a-InGaZnO (In:Ga:Zn = 2:1:2), Zn atom (bonded to 4 O; 3.73 Å from the defect) at an O vacancy holding one H (charge +1; as H on metal; the missing O was bonded to 3 In and 1 Ga; nearest metals Ga at 1.8 Å, In at 2.4 Å, In at 2.5 Å, In at 2.5 Å and Ga at 3.6 Å) | HSE06 on r²SCAN geometries (remark: such values missed their lab check; a learned potential made the glass) | ⁶⁷Zn quadrupolar coupling constant C_Q: 18.8 MHz